Calculated properties

A sheet of GeBiSbTe4 (space group P21/m) (1 layer) was studied in rev-vdW-DF2, where its formation energy equals -0.10 eV/atom.
Within GGA-PBEsol, Rb2NaScF6 (space group Fm-3m) is found to have a formation energy of -3.33 eV/atom.